Computed values

We ran r2SCAN+rVV10 on the band of the Hf-O stretch of OH bonded to Hf (the lower in wavenumber of 2 such; one mode per cell) at the reacting site before the step O-H* + O-Hf(OH)3* → (O)2Hf(OH)2* + H2O (earlier: HfCl4 binds at O-H and loses Cl as HCl, then H2O replaces the grafted group's Cl with OH, releasing HCl (three times)) on amorphous SiO2 with a surface OH density of 4.1 nm⁻² (cell covering 1.5 square nanometres) (remark: one small patch, and a learned potential made the glass) and found that its d_avg of the bonds involved in the stretching mode is 2.003 Å and its axial component of the bond's Cartesian interatomic force constant is 16.8 eV/Å². When the band of the Hf-O stretch of O bonded to two Hf (mixed with the Hf-O stretch of OH bonded to two Hf; one mode per cell) at the reacting site before the step O-H* + O-HfCl3* → (O)2HfCl2* + HCl (earlier: HfCl4 binds at O-H and loses Cl as HCl) on amorphous HfO2 with 6.7 OH per nm² (1.2 nm² cell) is calculated with DFT (PBEsol) (remark: one small patch, and a learned potential made the glass), the d_avg of the bonds involved in the stretching mode is 2.011 Å. We ran rev-vdW-DF2 on the band of the antisymmetric C-H stretch of CH3 bonded to N (2 modes per cell) at the reacting site after the step NMe2* → MeN=CH2* + H* (earlier: NMe2 is adsorbed alone) on pristine Mo(110) (cell covering 1.1 square nanometres) (remark: the product may have lower forms) and found that its d_avg of the bonds involved in the stretching mode is 1.104 Å. When the band of the Al-O stretch of O bonded to Al, Ga and In (mixed with the In-O stretch of O bonded to Al, Ga and In; one mode per cell) at the reacting site before the step O-AlMe(OiPr)* + H2O → O-Al(OH)(OiPr)* + CH4 (earlier: AlMe2(OiPr) monomer binds at O-H and loses Me as CH4) on amorphous InGaZnO4 with a surface OH density of 6.9 nm⁻² (cell covering 1.2 square nanometres) is calculated with r2SCAN+rVV10 (remark: one small patch, and a learned potential made the glass), the d_avg of the bonds involved in the stretching mode is 1.784 Å, the axial component of the bond's Cartesian interatomic force constant is 12.6 eV/Å² and the proportion of the band due to the named motion is 45 %. We ran r2SCAN+rVV10 on the band of the C-Si stretch of SiH3 bonded to C (mixed with the skeletal bend at C bonded to four Si; one mode per cell) at the reacting site after the step SiH4(g) → SiH3* + H* (at the two atoms of one dimer (bare Si and bare C)) on clean, 2×1-reconstructed (001) face of silicon (cell covering 2.4 square nanometres) (remark: the structure has an imaginary mode, so may not be a minimum; the product may have lower forms) and found that its d_avg of the bonds involved in the stretching mode is 1.900 Å, its axial component of the bond's Cartesian interatomic force constant is 11.5 eV/Å² and its proportion of the band due to the named motion is 38 %. We ran rev-vdW-DF2 on the band of the antisymmetric Si-N stretch of NH bonded to two Si (mixed with the bend of NH bonded to two Si; Si-F stretch of F bonded to Si; 9 modes per cell) on β-Si3N4(0001) with 6.0 F and 6.0 NH per nm² (cell covering 1.5 square nanometres) and found that its d_avg of the bonds involved in the stretching mode is 1.703 Å. We ran r2SCAN+rVV10 on the band of the C-C stretch of CH bonded to two C and Ru (one mode per cell) at the reacting site after the step O-H* + RuCp2 → O-Ru(C5H5)* + CpH on hydroxylated α-Al2O3(0001) with a bridging OH density of 15.3 nm⁻² (cell covering 1.4 square nanometres) (remark: the product may have lower forms) and found that its d_avg of the bonds involved in the stretching mode is 1.437 Å, its axial component of the bond's Cartesian interatomic force constant is 27.2 eV/Å² and its proportion of the band due to the named motion is 79 %. When the band of the symmetric Ru-N stretch of NH2 bonded to two Ru (one mode per cell) at the reacting site after the step NH3 → NH2* + H* (NH3 dissociates at a bond to H) on bare Ru(0001) (1.0 nm² cell) is calculated with DFT (PBEsol) (remark: the product may have lower forms), the d_avg of the bonds involved in the stretching mode is 2.086 Å. When the band of the C-H stretch of CH3 bonded to N (the lower in wavenumber of 2 such; 2 modes per cell) at the reacting site before the step SiMe3* → SiMe2* + Me* (earlier: SiMe3(NMe2) dissociates at its bond to NMe2) on pristine Ir(111) (cell covering 1.0 square nanometres) is calculated with rev-vdW-DF2, the d_avg of the bonds involved in the stretching mode is 1.113 Å.